DFT results

| compound | space group | theory | lowest optical phonon at the zone centre (negative if imaginary) [cm⁻¹] |
|---|---|---|---|
| Sc2TiGaO | P4/mmm | GGA-PBEsol | 128.6 |